Calculated properties

At the level of a mean-field microkinetic model on optB88-vdW//rev-vdW-DF2 (worse than guessing on published processes), thermal atomic layer deposition of Cu on Cu(111) using [Cu(Me-amd)]2 followed by SiH4 (doses: 10 Pa for 2 s then 100 Pa for 10 s, with 5 s purges, Me-amd: N,N'-dimethylacetamidinate) (remark: this model missed its lab check; the precursor already loosens a ligand as it lands; the model has no sink for the precursor's carbon, so any that stays limits growth; unlimited, CVD-like growth from an endless supply of gas, with solid Si favoured) shows a net Cu GPC at 100 °C of 0.34 atoms/nm².